{"compound": "C11H21N2O5P", "space_group": "#4", "method": "r2SCAN+rVV10", "mean Bader charge (C) [e]": 0.30, "mean Bader charge (H) [e]": 0.07, "mean Bader charge (P) [e]": 3.63, "mean Bader charge (O) [e]": -1.34, "mean Bader charge (N) [e]": -0.85}
{"compound": "ZrRhIn2", "space_group": "Cmcm", "method": "r2SCAN", "mean Bader charge (Zr) [e]": 1.47, "mean Bader charge (Rh) [e]": -1.36, "mean Bader charge (In) [e]": -0.06}
{"compound": "Cs2Bi2SnS6", "space_group": "#12", "method": "r2SCAN+rVV10", "mean Bader charge (Cs) [e]": 0.82, "mean Bader charge (Bi) [e]": 1.37, "mean Bader charge (Sn) [e]": 1.71, "mean Bader charge (S) [e]": -1.01}
{"compound": "La3BiNSe", "space_group": "#11", "method": "r2SCAN+rVV10", "mean Bader charge (La) [e]": 1.61, "mean Bader charge (Bi) [e]": -1.71, "mean Bader charge (N) [e]": -1.68, "mean Bader charge (Se) [e]": -1.44}
{"compound": "InGaTe", "space_group": "#156", "method": "r2SCAN+rVV10", "mean Bader charge (In) [e]": 0.44, "mean Bader charge (Ga) [e]": 0.22, "mean Bader charge (Te) [e]": -0.66}
{"compound": "Au3Sn4As", "space_group": "#65", "method": "r2SCAN", "mean Bader charge (Au) [e]": -0.77, "mean Bader charge (Sn) [e]": 0.76, "mean Bader charge (As) [e]": -0.71}
{"compound": "HgCdPBr", "space_group": "#51", "method": "r2SCAN+rVV10", "mean Bader charge (Hg) [e]": 0.28, "mean Bader charge (Cd) [e]": 0.79, "mean Bader charge (P) [e]": -0.46, "mean Bader charge (Br) [e]": -0.61}
{"compound": "BaYNiTe3", "space_group": "C2/m", "method": "r2SCAN+rVV10", "mean Bader charge (Ba) [e]": 1.40, "mean Bader charge (Y) [e]": 1.83, "mean Bader charge (Ni) [e]": 0.14, "mean Bader charge (Te) [e]": -1.12}